Computed values

At the GAM level, Al3Ni2Ti in P4/mmm, #123 shows a density of states N(E) averaged over approximately E_F ± 0.2 eV of 0.591 states/eV per atom.
At the DFT-r2SCAN level, AgCu2I4 in P-42m shows a density of states N(E) averaged over approximately E_F ± 0.2 eV of 0.779 states/eV per atom.
According to DFT-r2SCAN, Pt2CuAl3 in P-3m1 has a density of states N(E) averaged over approximately E_F ± 0.2 eV of 0.205 states/eV per atom, an orientationally averaged unscreened plasma frequency of 6.262 eV, an ω_p (basal plane) of 6.880 eV, an intraband plasma energy for polarisation parallel to the c axis of 4.792 eV, a direction-averaged ρλ of 13.29 10⁻¹⁶ Ω m² and a (ρλ)_ab of 11.00 10⁻¹⁶ Ω m².
According to AM05, MoNbW8 in P-1, #2 (-4.5% biaxial strain parallel to (001)) has a density of states N(E) averaged over approximately E_F ± 0.2 eV of 0.450 states/eV per atom.
At the BEEF-vdW level, Mo2HfTaP4 in Amm2, #38 shows a density of states N(E) averaged over approximately E_F ± 0.2 eV of 0.318 states/eV per atom.
According to rMS-RPBEl, In2Si in I4/mcm has a density of states N(E) averaged over approximately E_F ± 0.2 eV of 0.394 states/eV per atom.
At the DFT (LDA) level, Al4GaTi5 in P4/mmm, #123 shows a density of states N(E) averaged over approximately E_F ± 0.2 eV of 0.828 states/eV per atom.
At the DFT-r2SCAN level, In2Ga2Sb3As in P3m1 (-1.5% biaxial strain in the (0001) plane) shows a density of states N(E) averaged over approximately E_F ± 0.2 eV of 0.059 states/eV per atom, an E(ε) − E(0) of 4.641 meV per atom and a direction-averaged in-plane stress σ_ip (positive for tension) of -1.674 GPa.
At the r²SCAN-L level, Pb2GeSn in P3m1, #156 (-2.4% biaxial strain parallel to (0001), zero out-of-plane strain) shows a density of states N(E) averaged over approximately E_F ± 0.2 eV of 0.157 states/eV per atom.
According to DFT-r2SCAN, Ni5Ta in F-43m, #216 (-1.2% [111] uniaxial strain) has a density of states N(E) averaged over approximately E_F ± 0.2 eV of 0.686 states/eV per atom, an E(ε) − E(0) of 1.696 meV per atom and a uniaxial stress (tension positive) of -3.980 GPa.
According to optB88-vdW, WTiN2 in P-6m2, #187 has a density of states N(E) averaged over approximately E_F ± 0.2 eV of 0.440 states/eV per atom and a mean carrier speed at the Fermi energy of 5.258 10⁵ m/s.
According to DFT-PBEsol, AgInS2 in Pmn21 has a density of states N(E) averaged over approximately E_F ± 0.2 eV of 0.061 states/eV per atom.